A pair made of hafnium-site lutetium and copper in an interstitial position in monoclinic HfO$_{2}$ (P2$_{1}$/c) (charge -2, atom: Cu with 4 O at 1.96 to 2.38 Å, 4 Hf at 2.55 to 2.79 Å and 1 Lu at 2.60 Å, part of the defect) was studied in HSE06 ΔSCF on r²SCAN geometries (remark: such values missed their lab check, which had only other elements), where its Cu 2p core-level shift with respect to Cu_Hf in the -3 charge state equals 2.12 eV.